First-principles data

(102)-oriented α-niobium hemicarbide surface in #62 | r2SCAN+rVV10 | surface formation energy 3.45 J m-2
(001)-oriented La₁₁Y₁₂SbO₄₈ surface in #8 | r²SCAN | surface formation energy 0.85 J m-2
(10-11)-oriented V₃C surface in #182 | r²SCAN | surface formation energy 2.80 J m-2
(112)-oriented AlPd₆Nb surface in #123 | r²SCAN | surface formation energy 1.72 J m-2
(10-2)-oriented Cd₁₁Hg₁₂BaO₂₄ surface in #12 | r²SCAN (remark: perhaps lowered by a distortion) | surface formation energy 0.42 J m-2
(112)-oriented In₄La₃Ge surface in #140 | r2SCAN+rVV10 | surface formation energy 1.04 J m-2
(10-11)-oriented Mg₂EuAs₂ surface in #164 | r²SCAN | surface formation energy 0.60 J m-2
(110)-oriented In₂Ba₄Te₂Se₅ surface in #127 | r2SCAN+rVV10 | surface formation energy 0.62 J m-2
(11-1)-oriented Ta₁₆CuLi₁₅O₄₈ surface in #2 | r²SCAN | surface formation energy 0.98 J m-2
RhGe15Te8Se8 in P1, (03-2) surface | r²SCAN | surface formation energy 0.22 J m-2
(11-20)-oriented Sn₂Zr surface in #180 | r²SCAN | surface formation energy 1.18 J m-2
(001)-oriented Ta₃B₂ surface in #127 | r²SCAN | surface formation energy 3.84 J m-2
Fe3Co in P4/mmm, (310) surface | r²SCAN | surface formation energy 2.78 J m-2
GdFeNi4 in Cmmm, (041) surface | r²SCAN | surface formation energy 2.06 J m-2
LaY17Ir6O36 in P1, (001) surface | r²SCAN | surface formation energy 1.26 J m-2
(110)-oriented AlCu₃ surface in #129 | r²SCAN | surface formation energy 1.28 J m-2
(110)-oriented Ga₁₅AgGe₄Sb₈Te₄ surface in #8 | r2SCAN+rVV10 | surface formation energy 0.74 J m-2
Ag16Ta15WO48 in R-3, (10-14) surface | r²SCAN | surface formation energy 1.25 J m-2
Li₂CN₂ (dilithium cyanamide) in #139, (101) surface | r2SCAN+rVV10 | surface formation energy 0.44 J m-2
(111)-oriented InNi₆Si surface in #123 | r²SCAN | surface formation energy 1.95 J m-2
(120)-oriented ordered Hf₀.₅Ti₁.₅N surface in #38 | r2SCAN+rVV10 | surface formation energy 2.63 J m-2
Y8CrNi8Bi7 in F-43m, (110) surface | r²SCAN | surface formation energy 1.17 J m-2
Li2CuGe in F-43m, (331) surface | r2SCAN+rVV10 | surface formation energy 1.05 J m-2
Ba8In8O19 in Cm, (110) surface | r²SCAN | surface formation energy 0.95 J m-2
(310)-oriented Sc₅CN₄ surface in #87 | r2SCAN+rVV10 | surface formation energy 1.56 J m-2
(001)-oriented ordered Mg₁.₅Hg₀.₅Au surface in #123 | r²SCAN | surface formation energy 0.77 J m-2
(100)-oriented Sc₅Ge₄ surface in #62 | r²SCAN | surface formation energy 1.37 J m-2
(10-10)-oriented AlV₄C₃ MAX phase surface | r²SCAN | surface formation energy 2.14 J m-2
SrInGeH in P3m1, (01-13) surface | r2SCAN+rVV10 (remark: may be polar) | surface formation energy 0.89 J m-2
(100)-oriented La₁₂Y₁₁InO₄₈ surface in #8 | r²SCAN | surface formation energy 0.93 J m-2
CsGaP in C2/m, (100) surface | r2SCAN+rVV10 | surface formation energy 0.18 J m-2
(111)-oriented NiMg₆ surface in #63, no spin | r²SCAN | surface formation energy 0.87 J m-2